Calculated properties

r²SCAN+rVV10 gives the reaction O-Sn(NMe2)3* + H2 → O-SnH(NMe2)2* + HNMe2 (co-reactant's ligand exchange; following O-H* + Sn(NMe2)4 → O-Sn(NMe2)3* + HNMe2; the grafted Sn is bonded to one O of the surface) on α-cristobalite SiO2(101) with a single-silanol density of 4.9 nm⁻² (lateral cell size 1.63 nm²) (remark: charges from the smooth valence density) a Bader charge on the reacting Sn atom in the transition state of 2.12 e and a Bader charge on the reacting N atom in the transition state of -1.18 e.